DFT results

Compound, Symmetry, Case, Functional, Remark, Result
reaction [TiCl(OH)3(H2O)2](aq) ⇌ [TiCl(OH)4(H2O)]⁻(aq) + H⁺(aq), -, -, ωB97M-V/SMD//B3LYP-D4 with 12 explicit outer waters, this method missed its lab check; the method's mean absolute error on like measurements is 1.6 log units, pKa at 25 °C 5.1; standard Gibbs energy of reaction at 25 °C 28.9 kJ/mol
TeZn, #216, "1/2[110](001) slip, slip between atomic layers separated by 1.53 Å", DFT-r2SCAN, not checked against measurements, unstable stacking fault energy (also relaxed sideways) 1391 mJ/m²; fraction of the slip at the energy's maximum (also relaxed sideways) 0.5
gas-phase dissociative ionization e⁻ + MoMeF3 → MoF3 + CH3⁺ + 2 e⁻, -, -, r2SCAN-D4//ωB97X-D3(BJ), not checked against measurements, thermochemical threshold energy at 0 K 12.42 eV
B3V2, #63, "r2SCAN cell and atomic positions, with b > a > c", DFT-PBEsol, -, ballistic conductance per area (across the (111) plane) 0.774 ×10¹⁵ S/m²
Si dangling bond back-bonded to three O atoms near the interface of SiO2 on Si0.75Ge0.25(001) strained to Si, -, "3.6 Å into the amorphous SiO2 from interface 2, total charge 0, reaction: Si• + HF → Si-F + H", DFT-HSE06, "one path at one site in one model; the released atom ends up bonded, not free; not checked against measurements", forward barrier 1.09 eV
the reaction SiH* → H* + Si* on Mo(110) precovered with 14.3 Si per nm², -, 1.12 nm² cell, harmonic transition-state theory on optB88-vdW//rev-vdW-DF2, "the same calculation in rev-vdW-DF2 missed its lab check on clean surfaces' barriers; the surface itself rearranges; the layer rearranges into a higher form than its reference, and a lower one may exist", "log10 of the backward rate constant in s⁻¹ (300 °C, per site at unit coverages) 7.8"
Cl on As's site in free-standing monolayer arsenene (buckled honeycomb), -, -, r2SCAN+rVV10, depends on the cell's size; the same atoms are lower as another defect; such values missed their lab check, transition level above valence band (+1/0) -0.25 eV; transition level below conduction band (+1/0) 2.16 eV; transition level relative to the vacuum level (+1/0) -5.91 eV
InGaZnO4 in the amorphous phase, -, metal with a share of the trapped electrons at an O vacancy holding one H (charge -1; with two electrons trapped on metals), HSE06 on r2SCAN geometries, such values missed their lab check; a learned potential made the glass; some sites may ionize in a larger cell; some sites include a lasting rearrangement of the glass; most sites are probably less stable than at charge +1, size of the quadrupole coupling C_Q of ⁶⁷Zn (mean over the 3 sites where it's bonded to 4 O) 12.0 MHz
clean surface of amorphous HfO2, -, "etch step CH3Cl(g) → CH3 (on 1 O) + Cl (on 1 Hf) (CH3Cl breaking its C-Cl bond), 1.19 nm² surface cell", transition-state theory on RPBE//r2SCAN+rVV10, not checked against measurements; one patch of a glass that a learned potential made, "log10 of the rate of crossing the barrier in s⁻¹ (from the gas at 1 Torr, per free site, 250 °C) -10.8; log10 of the rate of crossing the barrier in s⁻¹ (from the gas at 1 Torr, per free site, 600 °C) -5.7; log10 of the rate constant of crossing the barrier in s⁻¹ (from the adsorbed state, 25 °C) -13.3; log10 of the rate constant of crossing the barrier in s⁻¹ (from the adsorbed state, 250 °C) -2.3; log10 of the rate constant of crossing the barrier in s⁻¹ (from the adsorbed state, 600 °C) 3.6"
"TiN(111), with a full layer of NH in the places of the next N", -, "Hf atom (in Cl3Hf; bonded to 3 Cl, and to 3 N of the surface) of the adsorbed product of the step N-H* + HfCl4 → N-HfCl3* + HCl, coverage 1.08 per nm²", RPBE ΔSCF on r2SCAN+rVV10 geometries, "its lab check passed, but had no case like this; an idealized termination; its calibration, in a metal, may not carry over; the product may have lower forms; less sure for a transition metal in a compound", "core-level Hf 4f7/2 binding energy (from the Fermi level, calibrated to one measured line) 15.95 eV"
gaseous IF4, -, name: iodine tetrafluoride, PBE0-D3(BJ)//ωB97X-D3(BJ), not checked against measurements, vertical ionization energy 11.46 eV; adiabatic ionization energy 9.79 eV; vertical electron affinity 3.33 eV; adiabatic electron affinity 4.65 eV; anion vertical detachment energy 5.12 eV
gas-phase insertion transition state [SiCl(CH3)3···SiH2]‡ leading to CH3Si(CH3)2SiH2Cl, -, singlet-state reaction, ωB97X-D3(BJ), -, magnitude of the imaginary frequency 248 cm-1; total Hirshfeld charge on the first reactant's atoms 0.09 e
amorphous In-Ga oxide (In:Ga = 2:1), -, "O atom (neighbours In at 2.11 Å (which has 5 O), In at 2.17 Å (4 O), In at 2.18 Å (6 O), In at 2.29 Å (6 O); 3.33 Å from the defect) at an O vacancy (charge +1; the missing O was bonded to 2 In and 1 Ga; nearest metals In at 1.8 Å, In at 2.1 Å, Ga at 2.6 Å, Ga at 3.2 Å and Ga at 3.4 Å)", HSE06 on r2SCAN geometries, a learned potential made the glass; this form is never the stable one in HSE06, net s spin on the atom (in its PAW sphere) 0.004 electrons; net p spin on the atom (in its PAW sphere) 0.041 electrons
"Ge(100)-(2×1), with one H on each dimer atom", -, "reaction SnCl4 → SnCl3* + Cl*, 1.28 nm² cell", HSE06-D3(BJ)//r2SCAN+rVV10, r2SCAN+rVV10 missed its lab check on barriers; a lower path may exist, activation barrier (from the adsorbed state) 1.56 eV; transition-state energy (relative to the separated reactants) 0.92 eV
gaseous Ru(allyl)2, -, name: bis(allyl)ruthenium, binary-encounter-Bethe (BEB) theory on Hartree-Fock orbitals with an ωB97M-V threshold, not checked against measurements; Hartree-Fock's electronic state may differ from DFT's; a ground state's spin is unsure, total electron-impact ionization cross section at 8 eV 0.293 Å²; total electron-impact ionization cross section at 10 eV 0.976 Å²; total electron-impact ionization cross section at 12 eV 2.33 Å²; total electron-impact ionization cross section at 15 eV 4.71 Å²; total electron-impact ionization cross section at 20 eV 9.15 Å²; total electron-impact ionization cross section at 30 eV 15.5 Å²
tetragonal (P4mm) PbZr0.5Ti0.5O3(001) sandwiched between short-circuited Pt(001) electrodes, -, "17 cation planes thick, ending in PbO, ordered alloy, fcc Pt strained to fit the film, abrupt single-domain model", r2SCAN+rVV10, not checked against measurements, out-of-plane zero-field polarization of the structure in the film's middle 82.0 μC/cm²; electric displacement field in the film's middle 81.2 μC/cm²; out-of-plane strain in the film's middle (relative to the bulk at the same in-plane lattice) -0.1 %; mean out-of-plane polar cation-anion offset in the bulk 0.42 Å
a 3-atom Ir cluster on Pt(111), -, "lowest form found, unreacted with the surface", DFT-PBEsol, the same calculation in r2SCAN+rVV10 missed its lab check, binding energy per atom against isolated adatoms (positive if bound) 0.90 eV; energy to detach one atom as an isolated adatom 1.50 eV; energy per atom relative to the bulk metal 1.89 eV; binding energy per atom against free atoms (positive if bound) 6.48 eV
a-SiO2 with 4.1 surface OH sites per nm², -, "etch step (*O)3Si(OH) + H2O(g) + H2O(g) → (*O)2Si(OH)2 + *OH + H2O(g) (H2O breaking the Si-O back bond, with a second H2O as the proton's relay), Si site with initial Si-O bond lengths of 1.60, 1.63, 1.64 and 1.64 Å, cleavage of the 1.64 Å bond, 1.45 nm² surface cell", r2SCAN+rVV10, "this method missed its lab check on barriers; a higher saddle may lie on the way; one patch of a glass that a learned potential made; one site of one small amorphous model; the surface is metastable, as it has a lower form", activation barrier (from the adsorbed state) 1.43 eV; transition-state energy (relative to the separated reactants) 0.00 eV; reverse barrier (from the adsorbed products) 1.02 eV
a-InGaZnO (In:Ga:Zn = 4:1:1), -, "O atom (neighbours Zn at 1.97 Å (which has 4 O), Zn at 2.06 Å (4 O), In at 2.13 Å (6 O), In at 2.14 Å (6 O)), sample 3, generated by quenching, no defect introduced, smeared by 1 eV, energy axis anchored to the peak position measured for ZnO", r2SCAN with half a core hole, not checked against measurements; a learned potential made the glass, peak cross-section of the O K-edge absorption (1st of 4 peaks) 0.86 Mb; peak cross-section of the O K-edge absorption (2nd of 4 peaks) 1.00 Mb; peak cross-section of the O K-edge absorption (3rd of 4 peaks) 0.88 Mb; peak cross-section of the O K-edge absorption (4th of 4 peaks) 0.44 Mb
Co⁻ + O channel of DEA to gaseous CoO, -, -, PBE0-D3(BJ)//ωB97X-D3(BJ), not checked against measurements, thermochemical threshold energy at 0 K 3.03 eV
wurtzite GaN with Lu on 16.7% of the cation sites, -, "stress-free, one quasi-random Ga40Lu8N48 cell", DFT-r2SCAN, not checked against measurements, longitudinal sound speed along c at open circuit 6.67 km/s
GaN, P63mc, "Ge on Ga's site at the threading mixed (a+c) dislocation, Burgers vector 1/3⟨11-23⟩, line along [0001], glide plane (1-100), lowest core structure found, one defect per 10.4 Å of line", HSE06 on r2SCAN geometries, the same calculation in r2SCAN missed its lab check in Si; may not be converged with the cell's size, "binding energy to the dislocation (positive if they attract, charge +1) 0.72 eV"
CHOH(ads) → HCO(ads) + H(ads) on the Cu(111) surface, -, -, harmonic transition-state theory on rev-vdW-DF2, this method missed its lab check on barriers, "log10 of the forward rate constant in s⁻¹ (200 °C) 7.8; log10 of the forward rate constant in s⁻¹ (300 °C) 8.7; log10 of the forward rate constant in s⁻¹ (400 °C) 9.4; log10 of the backward rate constant in s⁻¹ (300 °C, per site at unit coverages) 6.0"
reaction Ru(dmbd)(CO)3* → Ru(CO)3* + dmbd* on Ru(0001) precovered with 1.3 dmbd per nm², -, "1.59 nm² cell, dmbd: 2,3-dimethylbutadiene", r2SCAN+rVV10//rev-vdW-DF2, "the same calculation in rev-vdW-DF2 missed its lab check on clean surfaces' barriers; a ligand is bound by another atom than usual; a lower path may have been missed; only an estimate, as no saddle converged", activation barrier from the adsorbed reactant 1.45 eV